According to DFT-HSE06, the BaCuZn₂(112̄0) surface in R3̄m, No. 166 (d_slab = 8.5 Å) has a density of states within about 0.2 eV of the Fermi level of 0.544 states/eV per atom.

At the DFT (LDA) level, a (100) slab of CaIrP (with a thickness of about 8 Å, orientation given in the ordered crystal's own axes) shows a density of states within about 0.2 eV of the Fermi level of 0.446 states/eV per atom.

According to DFT-r2SCAN, the MoTaW₂(110) surface in P4mm, No. 99 (d_slab = 4.5 Å) has a density of states within about 0.2 eV of the Fermi level of 1.162 states/eV per atom.

At the DFT-HSE06 level, the (11-20) surface of BaPdP in P-6m2 (10.4 Å film) shows a density of states within about 0.2 eV of the Fermi level of 0.517 states/eV per atom.